First-principles data

With r2SCAN on HSE06 geometries, we obtain for a copper interstitial in monoclinic HfO2 (q = +2, S = 1/2, approximately Ci symmetry) a total spin population on the Cu atoms of 0.57 electrons, a total spin population on the Hf atoms of -0.01 electrons and a total spin population on the O atoms of 0.44 electrons. With PBEsol on HSE06 geometries, we obtain for substitutional copper on the gallium site in β-Ga2O3 (C2/m, no. 12) (charge 0, spin 1, on the Ga site with 6 O at a mean 2.00 Å, about Cs symmetry) a total spin population on the Cu atoms of 0.94 electrons, a total spin population on the Ga atoms of 0.03 electrons and a total spin population on the O atoms of 1.03 electrons. Calculations on substitutional nitrogen on the oxygen site adjacent to a copper interstitial in alpha-quartz SiO2 (P3_221, no. 154) (Q = +2, S = 1, ~C1) with r2SCAN on HSE06 geometries yield a total spin population on the Cu atoms of 0.69 electrons, a total spin population on the N atoms of 0.91 electrons, a total spin population on the O atoms of 0.41 electrons and a total spin population on the Si atoms of -0.01 electrons. Calculations on substitutional copper on the zirconium site in baddeleyite (ZrO2) (q = +2, S = 3/2, approximately C1 symmetry) with DD-PBE0 on HSE06 geometries (remark: a lower, rearranged state exists; the ground state is unsure) yield a total spin population on the Cu atoms of 0.01 electrons, a total spin population on the O atoms of 3.09 electrons and a total spin population on the Zr atoms of -0.10 electrons.